[MACE-MPA-0 (machine-learned potential)] hexagonal ScBi in P6_3/mmc: volume per atom = 27.5 Å3/atom
[rev-vdW-DF2] Ge2SeTe, atomically thin sheet: formation energy per atom = -0.03 eV per atom